Simulation summary

transition-state theory on r2SCAN+rVV10 predicts that the reaction Ge-Se + HCl → Ge-Cl + H-Se of one molecule with one Ge-Se bond in GeSe2 glass (one bond selected for low ETS, r = 2.5 Å, CN(attacked Ge) = 3 Se, CN(leaving Se) = 2 Ge, θ(Ge–Se–Ge) = 93°) (remark: not checked against measurements; a learned potential made the glass; no tunnelling or back reaction) has a log10 of the pre-exponential factor in s⁻¹ at 900 °C, including the zero-point contribution of 11.4.
transition-state theory on r2SCAN+rVV10 predicts that the reaction Hf-O + H2S → Hf-SH + H-O of one molecule with one Hf-O bond in HfSiO4 glass (for one reaction site picked to give a low-energy transition state, where O joining 1 Si and 1 Hf at 164° is displaced from Hf bonded to 6 O, breaking a 2 Å bond) (remark: not checked against measurements; a learned potential made the glass; other bonds change too; the attacked bond doesn't fully break; a higher saddle may lie on the way; no tunnelling or back reaction) has a log10 of the pre-exponential factor in s⁻¹ at 25 °C, including the zero-point contribution of 14.1, a log10 of the pre-exponential factor in s⁻¹ at 400 °C, including the zero-point contribution of 13.5 and a log10 of the pre-exponential factor in s⁻¹ at 900 °C, including the zero-point contribution of 13.4.
transition-state theory on r2SCAN+rVV10 predicts that the reaction Si-OH + H2S → Si-SH + H2O of one molecule with one Si-OH bond in SiO2 (amorphous, Si:OH = 6:1, model formula Si36O75H6) (for one reaction site picked to give a low-energy transition state, where O joining 1 H and 1 Si at 125° is displaced from Si bonded to 4 O, breaking a 1.61 Å bond) (remark: not checked against measurements; the glass is a bond-switching model; the highest of 2 saddles; no tunnelling or back reaction) has a log10 of the pre-exponential factor in s⁻¹ at 900 °C, including the zero-point contribution of 12.2.
transition-state theory on r2SCAN+rVV10 gives the reaction Ge-Ge + HCl → Ge-Cl + H-Ge of one molecule with one Ge-Ge bond in GeSe glass (d(Ge–Ge) = 2.6 Å, site selected for a low-lying TS, attacked Ge (3 Se + 1 Ge), leaving Ge (2 Se + 1 Ge, at 92° and 93° to the bond)) (remark: not checked against measurements; a learned potential made the glass; the highest of 2 saddles; the attacked bond doesn't fully break; no tunnelling or back reaction) a log10 of the pre-exponential factor in s⁻¹ at 25 °C, including the zero-point contribution of 13.4, a log10 of the first-order rate constant in s⁻¹ at 400 °C for a molecule adjacent to the bond of 8.1, a common logarithm of the rate per bond in s⁻¹ at sorption equilibrium with 1 bar of gas at 400 °C of 0.1, a log10 of the pre-exponential factor in s⁻¹ at 400 °C, including the zero-point contribution of 13.1, a log10 of the first-order rate constant in s⁻¹ at 900 °C for a molecule adjacent to the bond of 10.2 and a common logarithm of the rate per bond in s⁻¹ at sorption equilibrium with 1 bar of gas at 900 °C of 2.5.
transition-state theory on r2SCAN+rVV10 gives the reaction Ge-S + H2 → Ge-H + H-S of one molecule with one Ge-S bond in GeS2 glass (single typical site: bond length 2.22 Å, Ge under attack with 4 S neighbors, departing S with 2 Ge neighbors and a bond angle of 106°) (remark: not checked against measurements; a learned potential made the glass; no tunnelling or back reaction) a log10 of the pre-exponential factor in s⁻¹ at 900 °C, including the zero-point contribution of 10.4.
transition-state theory on r2SCAN+rVV10 gives the reaction Si-Si + HBr → Si-Br + H-Si of one molecule with one Si-Si bond in Si40O70 model of amorphous SiOₓ with x = 1.75 (attack at Si bearing 3 O and 1 Si, leaving Si bearing 3 O and 1 Si at 107°, 110° and 112° to the reacting bond, one 2.37 Å bond chosen for low transition-state energy) (remark: not checked against measurements; the glass is a bond-switching model; other bonds change too; no tunnelling or back reaction) a log10 of the pre-exponential factor in s⁻¹ at 25 °C, including the zero-point contribution of 12.9, a log10 of the first-order rate constant in s⁻¹ at 400 °C for a molecule adjacent to the bond of 4.6, a common logarithm of the rate per bond in s⁻¹ at sorption equilibrium with 1 bar of gas at 400 °C of -1.7, a log10 of the pre-exponential factor in s⁻¹ at 400 °C, including the zero-point contribution of 12.7, a log10 of the first-order rate constant in s⁻¹ at 900 °C for a molecule adjacent to the bond of 8.0 and a common logarithm of the rate per bond in s⁻¹ at sorption equilibrium with 1 bar of gas at 900 °C of 1.4.
transition-state theory on r2SCAN+rVV10 gives the reaction Si-O + H2 → Si-H + H-O of one molecule with one Si-O bond in La2Si2O7 glass (reaction at Si in 4-fold O coordination, cleaving a representative 1.61 Å bond to O that is linked to 1 Si and 2 La at 100° and 143° to the cleaved bond) (remark: not checked against measurements; a learned potential made the glass; includes the molecule's move from another atom, where it may react more easily; the attacked bond doesn't fully break; no tunnelling or back reaction) a log10 of the pre-exponential factor in s⁻¹ at 25 °C, including the zero-point contribution of 14.1, a log10 of the pre-exponential factor in s⁻¹ at 400 °C, including the zero-point contribution of 13.4 and a log10 of the pre-exponential factor in s⁻¹ at 900 °C, including the zero-point contribution of 13.2.
transition-state theory on r2SCAN+rVV10 predicts that the reaction Si-N + HCl → Si-Cl + H-N of one molecule with one Si-N bond in silicon-rich hydrogenated amorphous silicon nitride (SiN:H) with 13% H (modelled as Si52N56H16) (at one 1.76 Å bond picked for a low transition state, with the attacked Si bonded to 3 N and 1 Si, and the leaving N to 3 Si at angles of 106° and 117° to the bond) (remark: not checked against measurements; the glass is a bond-switching model; the highest of 2 saddles; the attacked bond doesn't fully break; no tunnelling or back reaction) has a log10 of the pre-exponential factor in s⁻¹ at 25 °C, including the zero-point contribution of 13.2, a log10 of the first-order rate constant in s⁻¹ at 400 °C for a molecule adjacent to the bond of 10.7, a common logarithm of the rate per bond in s⁻¹ at sorption equilibrium with 1 bar of gas at 400 °C of 6.7, a log10 of the pre-exponential factor in s⁻¹ at 400 °C, including the zero-point contribution of 12.6, a log10 of the first-order rate constant in s⁻¹ at 900 °C for a molecule adjacent to the bond of 11.4 and a common logarithm of the rate per bond in s⁻¹ at sorption equilibrium with 1 bar of gas at 900 °C of 6.3.